Crystal & Symmetry & Case & Method & net spin magnetic moment per cell [μB] & max. atomic spin moment m$_s$ [μB] \\
\hline
delafossite AgAlO$_2$ & #166 & substitutional Co on the Ag site, 1 of 7 replaced & mBEEF & 2 & 1.991 \\